Calculated properties

Calculations on a V_N–F complex near the pseudomorphic Al0.25Ga0.75N/GaN(0001) interface (1.6 Å into the Al0.25Ga0.75N from interface 2, the N face, (000-1), of GaN against Al0.25Ga0.75N) with DFT-r2SCAN (remark: one site in one model; not checked against measurements) yield a dissociation energy for release of a free F atom, defect charge q = +2 in both initial and final states of 6.84 eV, a dissociation energy for release of a free F atom, defect charge q = +1 in both initial and final states of 4.55 eV, a dissociation energy for release of a free F atom, defect charge q = 0 in both initial and final states of 5.25 eV, an E_bind(F) (relative to the isolated atom, εF at the VBM of GaN, positive if exothermic) of 6.71 eV, a binding energy with respect to free atomic fluorine for a mid-gap Fermi level in GaN (positive means favourable) of 5.53 eV and an energy gain on capture of a neutral F atom from vacuum (Fermi level at the GaN conduction-band minimum, positive if exothermic) of 5.15 eV.
With DFT-HSE06, we obtain for an N vacancy with added F near the interface of Al2O3 on GaN(0001) (0.9 Å into the GaN from interface 2, the N face, (000-1), of GaN against Al2O3) (remark: one site in one model; not checked against measurements) a dissociation energy for release of a free F atom, defect charge q = +2 in both initial and final states of 6.23 eV, a dissociation energy for release of a free F atom, defect charge q = +1 in both initial and final states of 3.75 eV, a dissociation energy for release of a free F atom, defect charge q = 0 in both initial and final states of 4.95 eV, a binding energy with respect to free atomic fluorine for a mid-gap Fermi level in GaN (positive means favourable) of 5.36 eV and an energy gain on capture of a neutral F atom from vacuum (Fermi level at the GaN conduction-band minimum, positive if exothermic) of 4.73 eV.
With HISS, we obtain for C on O's site with added F near the interface of amorphous Al2O3 on amorphous InGaZnO4 (2.8 Å into the amorphous InGaZnO4 from interface 1) (remark: one site in one model; includes a wider rearrangement of the stack; an unsure charge correction; not checked against measurements) a detachment energy of fluorine as a free atom when the Fermi level lies at the valence band edge of amorphous InGaZnO4 of 1.06 eV and a binding energy Eb referenced to an isolated F atom, positive for a bound state, for the Fermi level at the middle of the amorphous InGaZnO4 band gap of 2.84 eV.
With HISS, we obtain for an O vacancy with added F near the interface of SiO2 on Si0.75Ge0.25(110) strained to Si (0.3 Å into the amorphous SiO2 from interface 1) (remark: one site in one model; includes a wider rearrangement of the stack; not checked against measurements) a dissociation energy for release of a free F atom, defect charge q = -1 in both initial and final states of 5.77 eV.
With DFT-HSE06, we obtain for a •N≡Ga3 dangling bond with an added F, near the interface of Si3N4 on polar-face Al0.25Ga0.75N (in the Al0.25Ga0.75N, 1.0 Å away from interface 2 with Si3N4, nitrogen face (000-1)) (remark: one site in one model; the site was built around H, so may be tight; a lower structure may be missing; a nearby site is lower; a lower state of another sort isn't counted; not checked against measurements) a dissociation energy for release of a free F atom, defect charge q = 0 in both initial and final states of 2.02 eV and an E_bind(F) (relative to the isolated atom, εF at the VBM of Al0.25Ga0.75N, positive if exothermic) of 2.02 eV.
With DFT-r2SCAN, we obtain for a V_N–F pair near the Si3N4/GaN heterointerface on the polar faces (in the GaN, 6.0 Å away from interface 2 with Si3N4, nitrogen face (000-1)) (remark: one site in one model; not checked against measurements) a dissociation energy for release of a free F atom, defect charge q = +1 in both initial and final states of 3.94 eV, a dissociation energy for release of a free F atom, defect charge q = 0 in both initial and final states of 4.60 eV, an E_bind(F) (relative to the isolated atom, εF at the VBM of GaN, positive if exothermic) of 6.22 eV, a binding energy with respect to free atomic fluorine for a mid-gap Fermi level in GaN (positive means favourable) of 5.04 eV and an energy gain on capture of a neutral F atom from vacuum (Fermi level at the GaN conduction-band minimum, positive if exothermic) of 4.54 eV.